Simulation summary

| Crystal | Symmetry | Case | Method | Remark | Result |
|---|---|---|---|---|---|
| SrNi4Sn2 (1 0 1) surface | I4/mcm, tetragonal | 10.9 Å thick | HSE06 | doubtful: it includes the strain energy of another functional's geometry | surface energy σ 1.20 J/m2 |
| GdPd2Si | Pnma | - | r2SCAN | - | bulk modulus B 132 GPa |
| MgCdTe2 (1 1 0) surface | Pmc21, orthorhombic | 11.9 Å thick | BLYP+D3(BJ) | - | electron affinity 3.34 eV |
| 3R beta-CuCNS | - | Pt substitutional on Cu (Pt_Cu), 1 out of 8 | r2SCAN | - | substitution energy 1.95 eV |